Calculated properties

We ran LDA on Ta5W [P2/m] and found that its density of states within about 0.4 eV of the Fermi level is 1.143 states/eV per atom.
When Nb2TiSnS8 [P-1] is calculated with r2SCAN+rVV10, the density of states within about 0.4 eV of the Fermi level is 0.419 states/eV per atom.
We ran GGA-PBEsol on Ta2NbMn3Co3Ga3 [Imm2] and found that its density of states within about 0.4 eV of the Fermi level is 0.533 states/eV per atom, its shear modulus (Hill average) is 114.0 GPa, its Young's modulus (Hill average) is 293.9 GPa, its highest zone-centre vibration of the computed cell is 292.0 cm⁻¹, its energy of mixing from TaMnCoGa and NbMnCoGa in the F-43m structure is -0.223 meV/atom and its Poisson's ratio (Hill average) is 0.289.
We ran r2SCAN-L on Ta3Nb2W [Cmmm] and found that its density of states within about 0.4 eV of the Fermi level is 1.219 states/eV per atom and its energy of mixing from Nb5W and Ta5W in the Cmmm structure is -4.873 meV/atom.
We ran HSE on CPb3 [P3m1] and found that its density of states within about 0.4 eV of the Fermi level is 0.329 states/eV per atom.
We ran r²SCAN on Ir2CdGa [Cmmm] and found that its density of states within about 0.4 eV of the Fermi level is 0.364 states/eV per atom and its highest zone-centre vibration of the computed cell is 232.7 cm⁻¹.
We ran AM05+SOC on CrRh2Pt [C2/m] and found that its density of states within about 0.4 eV of the Fermi level is 1.108 states/eV per atom, its largest spin moment on one atom is 2.158 μB and its largest orbital moment on one atom, in size is 0.040 μB.
When KRb3H4Po4 [Imm2] is calculated with r²SCAN, the density of states within about 0.4 eV of the Fermi level is 0.424 states/eV per atom.
When La3SbBiAs [C2/c] (at 1.5 GPa) is calculated with HISS+SOC, the density of states within about 0.4 eV of the Fermi level is 0.115 states/eV per atom.
We ran WC on Ba4In3Ga3Si2 [Imm2] and found that its density of states within about 0.4 eV of the Fermi level is 0.543 states/eV per atom.
We ran GGA-PBEsol on AgPt [P4/nmm] (2 + 2 superlattice) and found that its density of states within about 0.4 eV of the Fermi level is 0.799 states/eV per atom, its Drude plasma energy (mean over directions) is 6.058 eV, its Drude plasma energy (in the basal plane) is 6.775 eV, its Drude plasma energy (along c) is 4.278 eV, its resistivity times mean free path, ρλ (mean over directions) is 8.092 10⁻¹⁶ Ω m² and its resistivity times mean free path, ρλ (in the basal plane) is 6.397 10⁻¹⁶ Ω m².
When Mn4Al4Si3Ge [I4mm] is calculated with r²SCAN, the density of states within about 0.4 eV of the Fermi level is 0.314 states/eV per atom, the spin polarisation near the Fermi level is 25.69 %, the highest zone-centre vibration of the computed cell is 412.5 cm⁻¹, the largest spin moment on one atom is 2.372 μB and the energy of mixing from MnAlGe and MnAlSi in the P4/nmm structure is 3.276 meV/atom.
We ran r²SCAN on TaAgPd [Ama2] and found that its density of states within about 0.4 eV of the Fermi level is 0.481 states/eV per atom, its shear modulus (Hill average) is 55.64 GPa, its Young's modulus (Hill average) is 152.3 GPa, its highest zone-centre vibration of the computed cell is 198.5 cm⁻¹, its Poisson's ratio (Hill average) is 0.368 and its longitudinal speed of sound in a polycrystal is 4.454 km/s.
We ran LDA on Au4O3 [I41/amd] and found that its density of states within about 0.4 eV of the Fermi level is 0.361 states/eV per atom.
We ran LDA (VWN) on Co2ZrGe2 [I4/mmm] and found that its density of states within about 0.4 eV of the Fermi level is 0.738 states/eV per atom.
We ran r2SCAN+D3(BJ) on PtTe2 (platinum ditelluride) [P-3m1] and found that its density of states within about 0.4 eV of the Fermi level is 0.370 states/eV per atom and its highest zone-centre vibration of the computed cell is 174.3 cm⁻¹.